{"formula": "wurtzite aluminum nitride", "sg": "P6_3mc, hexagonal", "case": "point defect O_N, charge 0, spin 1/2, about Cs symmetry, nucleus: Al with 3 N at 1.88 to 1.94 Å and 1 O at 2.03 Å, with the most spin, mean of 2 alike", "xc": "HSE06", "remark": "this charge is never the stable one; the isotropic part lacks core polarization", "²⁷Al principal hyperfine constant Aii (smallest in magnitude) [MHz]": 183, "intermediate-magnitude principal component of A(²⁷Al) [MHz]": 184, "aluminum-27 A-tensor principal value with the largest magnitude [MHz]": 234}
{"formula": "sapphire (alumina)", "case": "F_O-V_Al pair, charge -1, spin 1/2, about C1 symmetry, nucleus: Al with 6 O at 1.82 to 2.01 Å, 1.87 Å from the atom with the most spin", "xc": "HSE06", "remark": "the isotropic part lacks core polarization", "²⁷Al principal hyperfine constant Aii (smallest in magnitude) [MHz]": -17.2, "intermediate-magnitude principal component of A(²⁷Al) [MHz]": -21.0, "aluminum-27 A-tensor principal value with the largest magnitude [MHz]": -21.2}